First-principles data

β1-AlCu3, Al(Cu)[0] (next to 8 Cu), Al-rich case, periodic cell with 32 atoms
functional: DFT (PBEsol)
remark: doubtful: it includes the strain energy of another functional's geometry
formation enthalpy: -0.6 eV

Na3SbO3 in I-43m, neutral Li interstitial, 28-atom cell, from the pure elements
functional: MACE-MPA-0 (machine-learned potential)
formation enthalpy: -0.2 eV

tetragonal ordered Nb0.5Ta0.5Mo in No. 139, Mo(Ta)[0], -3% biaxial (001) strain, 32-atom supercell, elemental reference states
functional: RPBE
remark: doubtful: it includes the strain energy of another functional's geometry
formation enthalpy: -0.1 eV

hcp Ru in No. 194, V(Ru)[0], 36-atom supercell, elemental reference states
functional: GFN1-xTB (tight binding)
formation enthalpy: 0.8 eV

AlP in I-4m2, neutral Al vacancy, under -2% of biaxial strain in the (001) plane, 32-atom cell, Al-rich
functional: MACE-MPA-0 (machine-learned potential)
formation enthalpy: 3.3 eV

NbCo2 in Fd-3m, neutral Nb vacancy, 24-atom cell, Co-rich
functional: DFT (PBEsol)
formation enthalpy: 1.9 eV

rhombohedral Ge7SeTe6 in No. 146, V(Te)[0] (site 2 of 2), 28-atom supercell, elemental reference states
functional: MACE-MPA-0 (machine-learned potential)
remark: doubtful: a label or description may not fit the structure that was computed
formation enthalpy: 1.3 eV

tetragonal GaAlCu2S4 in No. 82, V(Cu)[0] (site 2 of 2), 32-atom supercell, elemental reference states
functional: MACE-MPA-0 (machine-learned potential)
formation enthalpy: 0.5 eV

Ga2AlP3 in P3m1, neutral Al vacancy (site 2 of 2), 48-atom cell, from the pure elements
functional: SevenNet-l3i5+D3(BJ) (machine-learned potential)
formation enthalpy: 3.5 eV

tetragonal HfTiCN in No. 123, V(N)[0], 32-atom supercell, elemental reference states
functional: PET-OMAD-S (machine-learned potential)
formation enthalpy: 3.4 eV

hexagonal ZrSSe in No. 186, Zr(i)[0], 24-atom supercell, elemental reference states
functional: rev-vdW-DF2
remark: doubtful: it includes the strain energy of another functional's geometry
formation enthalpy: -3.9 eV

Hf2ZrTiO8 in Pm, neutral Hf vacancy (site 1 of 2), 24-atom cell, from the pure elements
functional: r²SCAN+D3(BJ)-ATM
remark: doubtful: it includes the strain energy of another functional's geometry
formation enthalpy: 17.4 eV